Calculated properties

1. TiAl (P4/mmm), interstitial N, under 1 bar each of NH3 and H2, if no compound forms: r²SCAN+rVV10 on rescaled r²SCAN geometries (remark: not checked against measurements; run without spin, though r2SCAN would give the crystal moments; beyond the dilute limit, so only a formal value) log₁₀ solubility of N (N/host atomic ratio) at 100 °C 24.7, log₁₀ solubility of N (N/host atomic ratio) at 400 °C 14.1, log₁₀ solubility of N (N/host atomic ratio) at 800 °C 9.4
2. diamond-cubic Ge, substitutional Cr dopant (CrGe), charge state -1, 3 unpaired electrons: HSE06 (partly with r²SCAN force constants) + T-matrix (remark: not checked against measurements; leaves out scattering by the defect's spin or reorientation; from a small supercell, whose images affect the defect strongly) phonon-scattering resonance frequency f_res 0.82 THz
3. amorphous TiO2 with 4.1 OH per nm², MoO2Br2 adsorbed, 1.46 nm² cell: r²SCAN+rVV10 (remark: one patch of a glass that a learned potential made) change in surface dipole moment per simulation cell upon adsorption (positive when its positive end faces outward) -0.23 e Å, ZPE correction to E_ads 0.05 eV, entropy of adsorption in the harmonic approximation at 250 °C and 1 bar -203 J/(mol K)
4. gaseous NbCl5(CO)⁺, doublet, cation of: carbonylpentachloroniobium: ωB97X-D3(BJ) zero-point vibrational energy (ZPVE) 0.400 eV, lowest vibrational frequency in the harmonic approximation 66 1/cm, largest harmonic wavenumber 2339 1/cm
5. gas-phase reaction cyclo[CH(SiI3)CHCHCHCH] → Cp + SiI3: PBE0-D3(BJ) (remark: not checked against measurements) enthalpy change for the reaction at 298 K 268.7 kJ mol⁻¹, ΔS at 298 K and 1 bar 199 J/(mol K)
6. fluorite-type CoSi₂ (No. 225), Be dopant on a Co site (BeCo): r2SCAN (remark: not checked against measurements) relaxation volume ΔV_rel -0.4 Å^3, slope of the defect formation energy versus biaxial strain in the (001) plane (tensile positive) 4 meV/%, dE_f/dε (uniaxial stress ∥ [100], tensile ε > 0) 1 meV/%
7. zinc-blende SiGe (No. 216), vacancy–B defect pair (VSi–BSi), an ordered alloy, charge 0, spin 1/2, about Cs symmetry, nucleus: Ge with 3 Si at 2.41 to 2.46 Å, 3.7 Å from the atom with the most spin, mean of 2 alike: r²SCAN on HSE06 geometries (remark: rough, as it's sensitive to the k-mesh; the isotropic part lacks core polarization) isotropic ⁷³Ge hyperfine constant -37.6 MHz, b(⁷³Ge) (hyperfine tensor with A∥ = a + 2b) -2.86 MHz
8. amorphous InGaZnO₄ with 6.9 OH groups/nm², C atom (in C8H25N4Sn; bonded to 3 H and N; one of 8 alike) of reacted Sn(NMe2)4 (turned into C8H25N4Sn (with H from the slab, on Ga and O)), at a coverage of 0.86/nm²: PBEsol ΔSCF on r²SCAN+rVV10 geometries (remark: not checked against measurements; one small patch, and a learned potential made the glass; the surface is metastable, as it has a lower form; other products may be lower) C 1s BE shift vs. C bonded to 3 H and N in Sn(NMe2)4(g) -0.29 eV
9. decomposition of adsorbed SiH₂N(C(CH₃)(NCH₃))(CH₃) to adsorbed N,N'-dimethylacetamidinate and adsorbed SiH₂ over Ru(101̄1), Me-amd: N,N'-dimethylacetamidinate: rev-vdW-DF2 N–Si distance in the transition state, breaking bond 2.62 Å, imaginary frequency of the transition state (magnitude, rigid slab) 173 1/cm, net atomic Bader charges summed over the adsorbate in the transition state -0.28 e, zero-point energy contribution to the forward activation barrier -0.04 eV
10. ZrSi₂ (No. 63), Zr self-interstitial (Zrᵢ): r²SCAN + transition-state theory with r²SCAN vibrations (remark: this method missed its lab check on diffusion in compounds; a lower path may exist) log10 Dd ∥ c (defect diffusivity in cm²/s, T = 300 °C) -7.6
11. reaction Mo((CH3)3CN)2Cl2* → Mo(CH3C(CH2)(CH3)N)((CH3)3CN)Cl2* + H* on Mo(110) precovered with 6.8 N per nm², in-plane cell area 1.75 nm²: RPBE//rev-vdW-DF2 (remark: the surface itself rearranges; the layer rearranges into a higher form than its reference, and a lower one may exist) ETS − E(separately adsorbed products) 1.15 eV, apparent activation barrier, referenced to the gas-phase reactant 1.34 eV
12. pristine NiAl (110) facet, surface Al atom (bonded to 6 Ni and 2 Al, and to N of the adsorbate; 0.2 Å above the adsorbate-free surface's top heavy atom) beside intact adsorbed tBuNH2, at a coverage of 1.08/nm²: PBEsol ΔSCF on r²SCAN+rVV10 geometries (remark: its lab check passed, but had no case like this; its calibration, in a metal, may not carry over) Al 2p3/2 core-level binding energy (CLBE, Fermi-level reference, aligned to one measured peak) 72.82 eV
13. SnO₂ (space group P42/mnm) with 3.12% of the Sn atoms replaced by Zr (8.6×10²⁰ cm⁻³), non-SOC calculation, ordered array of neutral impurities, host at its undoped r2SCAN lattice constants: HSE06 on r²SCAN geometries (remark: not checked against measurements) conduction band velocity normalized to the undoped band's at the level one electron per dopant would reach (corrected for the dopant array's band folding) 0.98, Bloch spectral weight of the unfolded CB where EF would lie if each dopant donated one electron 96 %, Zr-derived fraction of the conduction band (CB) at the nominal Fermi level for one electron per impurity 0.3 %, wavefunction weight of the undoped conduction band on the replaced atom, at the nominal Fermi level for one electron per impurity atom 1.8 %
14. hydroxylated monoclinic ZrO₂(1̄11) facet bearing 4.5 bridging OH groups per square nanometer, dicarbonyl(methylcyclopentadienyl)(nitrosyl)molybdenum adsorbed, 1.33 nm² periodic slab, gas held at 10 Pa: transition-state theory on rev-vdW-DF2//r²SCAN+rVV10 (remark: not checked against measurements) base-10 logarithm of the equilibrium fractional coverage of the intact adsorbate at 250 °C, without reactions -7.9
15. amorphous HfO2 with 6.7 OH per nm², reaction O-H* + GaMe3 → O-GaMe2* + CH4 (GaMe3 = trimethylgallium), 1.19 nm² cell, gas at 10 Pa: transition-state theory on optB88-vdW//r²SCAN+rVV10 (remark: not checked against measurements; one patch of a glass that a learned potential made) Ea for desorption of the gaseous product (Arrhenius, 250 °C) 0.15 eV, log10 of the desorption rate constant of the gaseous product in s⁻¹ at 250 °C 11.2
16. gaseous Si5H12, name: neopentasilane: binary-encounter-Bethe (BEB) theory on Hartree-Fock orbitals with an ωB97M-V threshold (remark: not checked against measurements) total electron-impact ionization cross section at 10 eV 0.178 Å², total electron-impact ionization cross section at 12 eV 1.48 Å², total electron-impact ionization cross section at 15 eV 4.38 Å², total electron-impact ionization cross section at 20 eV 9.93 Å², total electron-impact ionization cross section at 30 eV 17.1 Å², total electron-impact ionization cross section at 50 eV 21.2 Å²
17. the reaction CH3C(CH)N* → CH3CCH* + N* on Si-terminated Mo3Si(110): rev-vdW-DF2 C–N distance in the transition state, breaking bond 2.00 Å, imaginary frequency of the transition state (magnitude, rigid slab) 310 1/cm, net atomic Bader charges summed over the adsorbate in the transition state -2.38 e, zero-point energy contribution to the forward activation barrier -0.10 eV
18. SiH₃* on Si-terminated tetragonal WSi₂(112), in-plane cell area 1.24 nm²: rev-vdW-DF2 φ (coverage 4.8 nm⁻²) 4.73 eV, Bader net charge per adsorbed species (mean) at 4.8/nm² -0.02 e, φ (coverage 5.6 nm⁻²) 4.85 eV, Bader net charge per adsorbed species (mean) at 5.6/nm² 0.04 e, φ (coverage 6.4 nm⁻²) 4.90 eV, Bader net charge per adsorbed species (mean) at 6.4/nm² 0.03 e
19. 3C-SiC, Ba dopant on a C site (BaC), q = +4: r2SCAN off-center displacement of Ba 0.00 Å
20. Si(001)-(2×1) surface terminated with hydrogen except at the reaction site, band of the antisymmetric deformation of SnH3 bonded to Ge (2 modes per cell) at the reacting site after the step SnH4(g) → SnH3* + H* (at the two atoms of one dimer (bare Ge and bare Ge)), in-plane cell area of 2.4 nm²: PBEsol (remark: not checked against measurements; the product may have lower forms; rough, from few k-points) total in-plane IR intensity per cell (both components added) 120 km/mol
21. La,Nb:HfO₂, orthorhombic Pbcn, 6.25% La + 6.25% Nb on cation sites, fully relaxed, single Hf₂₈La₂Nb₂O₆₄ SQS: r²SCAN+rVV10 effective coordination number (ECN) of O 2.8, mean O bond length 2.080 Å
22. unsupported MgO(100) film (NaCl structure, Fm-3m, 8 cation layers), before adsorption: r²SCAN+rVV10 (remark: not checked against measurements) bond length averaged over cation layer 1 as counted from each of the two surfaces 2.090 Å, bond length averaged over cation layer 2 as counted from each of the two surfaces 2.097 Å, bond length averaged over cation layer 3 as counted from each of the two surfaces 2.092 Å, bond length averaged over cation layer 4 as counted from each of the two surfaces 2.093 Å
23. AlH2(acac) adsorbed on Al-terminated θ-CuAl2(001), acac: acetylacetonate: r²SCAN+rVV10//rev-vdW-DF2 (remark: the same calculation in rev-vdW-DF2 missed its lab check on binding energies; the surface itself rearranges) harmonic free energy of adsorption at 10 Pa and 200 °C -0.97 eV, harmonic free energy of adsorption at 10 Pa and 300 °C -0.65 eV, harmonic free energy of adsorption at 10 Pa and 400 °C -0.33 eV
24. CH₂CHCH₂ adlayer on the Al/Ir-terminated IrAl(110) surface, in-plane cell area 1.02 nm²: RPBE//rev-vdW-DF2 (remark: not checked against measurements) average formation energy per adsorbed species at 1.0 per square nanometre, relative to CH₄ and H₂ in the gas phase 3.01 eV, average formation energy per adsorbed species at 2.0 per square nanometre, relative to CH₄ and H₂ in the gas phase 3.02 eV, average formation energy per adsorbed species at 2.9 per square nanometre, relative to CH₄ and H₂ in the gas phase 3.13 eV, average formation energy per adsorbed species at 3.9 per square nanometre, relative to CH₄ and H₂ in the gas phase 3.22 eV, average formation energy per adsorbed species at 4.9 per square nanometre, relative to CH₄ and H₂ in the gas phase 3.64 eV, average formation energy per adsorbed species at 7.8 per square nanometre, relative to CH₄ and H₂ in the gas phase 4.62 eV
25. substitutional N on the O site in amorphous In-Zn-O (In:Zn = 1:2), at the oxygen position bound to zinc at 1.92, 1.99 and 2.08 Å and to indium at 2.10 Å before defect formation: HSE06 (remark: a learned potential made the glass; not checked against measurements, and a related check on crystals missed; a single hole may be bound too weakly; one site in one model) transition level ε(+1/0) measured down from the CBM -0.17 eV, transition level ε(0/−1) measured down from the CBM 0.95 eV, transition level ε(+1/0) measured from the VBM 2.22 eV, transition level ε(0/−1) measured from the VBM 1.10 eV
26. gaseous B2Br4, name: diboron tetrabromide: ωB97M-V//ωB97X-D3(BJ) energy change on structural relaxation of the cation after vertical ionization -0.54 eV, change in anion energy upon geometry optimization from the neutral structure -1.41 eV
27. [Sr(NH₂OH)(H₂O)₇]²⁺ dissolved in water, dodecahedral, singlet, ligand bound by 1 amine N, protonated at O on N; ligand, in any protonation state: hydroxylamine: B3LYP-D4/C-PCM with no outer waters bond distance between the strontium centre and the ligand's amine N atom 2.768 Å, shortest Sr–O(water) distance 2.598 Å, longest Sr–water bond distance 2.676 Å
28. the second transition state in the aqueous cleavage of the Ge-O bond of Ge(GeH3)3-OH (a cluster model of germanium) by HF2⁻, 3 further explicit waters, etchant at 1 mol/L, associative path; at this point: H transfer: B3LYP-D4/C-PCM d(Ge–O) for the bond to the leaving group 2.220 Å, magnitude of the imaginary wavenumber 49 1/cm
29. subsurface interstitial N under the Al-terminated RuAl(100) surface, the most weakly bound atom of an adsorbed layer of 5.6 N atoms/nm² (4 per cell), with the others left on the surface, most stable site up to 2.15 Å deep: r²SCAN+rVV10 on rescaled rev-vdW-DF2 geometries (remark: the same calculation in rev-vdW-DF2 missed its lab check on pure metals; metastable, as a structure with another adatom moved lies lower) energy referenced to nitrogen adsorbed on the surface 1.45 eV
30. wurtzite AlN with Mg on 8.33% of the cation sites and Ge on 8.33% of the cation sites, stress-free, one quasi-random Al40Mg4Ge4N48 cell, single domain: r²SCAN+rVV10 (remark: not checked against measurements) second-order elastic constant C11 384 GPa, second-order elastic constant C12 134 GPa, second-order elastic constant C13 104 GPa, second-order elastic constant C33 360 GPa, second-order elastic constant C44 114 GPa
31. cubic Y₂O₃ (No. 206), diffusion of O-site C via O vacancies, path: the lowest for long-range travel, charge 0: r2SCAN (remark: a rival form or path lies close; not checked against measurements) migration barrier at a hydrostatic volumetric strain of -1.5% 2.711 eV, migration barrier at a hydrostatic volumetric strain of +1.5% 2.449 eV, activation energy for migration in the most favorable orientation, (001) biaxial strain of -2% 2.814 eV, activation energy for migration in the most favorable orientation, (001) biaxial strain of +2% 2.293 eV, migration energy at -1% strain under uniaxial stress along [110], most favorable orientation 2.677 eV, migration energy at +1% strain under uniaxial stress along [110], most favorable orientation 2.518 eV
32. amorphous mixed oxide of indium, gallium and zinc in the atomic proportions 5:1:3, Zn atom (bonded to 4 O; 3.81 Å from the defect) at interstitial H (charge +1; as a hydroxyl; nearest metals Zn at 2.3 Å, Zn at 2.6 Å, In at 2.6 Å, In at 2.6 Å and Ga at 2.8 Å): r2SCAN (remark: such values missed their lab check; a learned potential made the glass) ⁶⁷Zn quadrupole coupling constant (C_Q) -17.7 MHz, EFG asymmetry parameter η 0.41